Calculated properties

Q: What does PBE0 give for a pair made of Sr incorporated on the Hf sublattice and In incorporated on the Hf sublattice in baddeleyite-type hafnium oxide (remark: the host may rearrange around In_Hf–Sr_Hf(0); the host may rearrange around In_Hf–Sr_Hf(-1))?
A: The charge-state transition level (0/-) referenced to the VBM is 1.12 eV.

Task: estimate the r2SCAN+rVV10 result for the (10-11) surface plane of Ba2AgAuP2 (barium silver gold phosphide) (P-6m2) (outermost layer Ag, subsurface P and, on the other side, outermost layer Ba, subsurface Au).
Answer: surface energy γ̄ (mean of top and bottom surfaces) 0.98 J m-2 and mean direction-averaged surface stress (tensile positive) 0.4 N/m